Task: estimate the r2SCAN+rVV10 result for Ru substituting for Ni at the coincidence interface of NiAl(110) with two sheets of graphene (most stable site, one solute atom per 1.04 nm², matched at 9:20 surface cells, rotated by 30°, graphene strained by 0.8% and -1.2%) (remark: an idealized interface, with no sites tried inside the graphene).
Answer: d_min(Ru-Al) at the Ru solute 2.50 Å, d_min(Ru-Ni) at the Ru solute 2.82 Å, Bader partial charge of the Ru impurity atom -2.92 e and Voronoi cell volume of the Ru solute 12.2 Å3